Crystal, Symmetry, System, Theory, Computed energy band gap [eV]
BaMg2P2, I4/mmm, -, DFT-LDA, 0.47
Y2PtAu, "P4/mmm, no. 123", -, WC, 0.00
GdCuO2, P63/mmc, at 4.5 GPa, EV93, 2.43
ordered HfS1.5Se0.5, "Pm, no. 6", -, CAM-B3LYP, 4.18
HgZnPb2Bi4, I-4, -, HSE12s, 0.00
Pd4InGaAl4, "C2/m, no. 12", -, rev-vdW-DF2, 0.00
Hf3Ti3Mo2WCu3, "Imm2, no. 44", -, HSE06 hybrid DFT, 0.00
ordered Sn0.125Si0.875, "I-42m, no. 121", at 4 GPa, PBE0, 1.55